Simulation summary

compound  symmetry  system  theory  volume [Å³ per atom]
ordered Hg0.25Mg0.75S  P-4m2, no. 115  -  DFT-PBEsol  23
HfPt3B  Pm-3m  -  MS2  15
GaCo2FeC  P4/mmm, no. 123  -  DFT-PBEsol  10
Mg6GeO8  Fm-3m  -4.5% biaxial strain in the (001) plane  PET-OMAD-S (machine-learned potential)  9
PbCaO2S  P4mm, no. 99  -  DFT-r2SCAN  19
ordered Ga0.8Al0.2P0.2As0.8  R3m, no. 160  -2.25% biaxial strain in the (0001) plane  PET-OMat-S+D3(BJ) (machine-learned potential)  22
YPd5Ga  P4/mmm  -  r²SCAN+rVV10  17
PdMoTiHf  P4mm, no. 99  -  DFT-r2SCAN  17